Simulation summary

compound, space group, method, result
Σ11(113) grain boundary in aluminum with co-segregated carbon and nitrogen, -, VASP (PBEsol), boundary energy σ_GB -0.187 J/m^2; solute segregation energy -0.429 eV per solute; GB expansion δz 0.394 Å
CuS, P63mc, DFT (r2SCAN), total magnetic moment per atom 0.0 μB per atom
"SiC: 4H-SiC with 2 N and 1 O added, and 1 C and 1 Si removed, in charge state −1, structure 0ed1e1", -, DFT (r2SCAN), E_rel (start = 0) -3.93 eV
Si-doped InP (1.2×10¹⁵ cm⁻³) under +0.52% strain, -, VASP (PBEsol), binding energy 57.9 meV; √⟨r²⟩ 1.97 nm; temperature of free-carrier freeze-out 103 K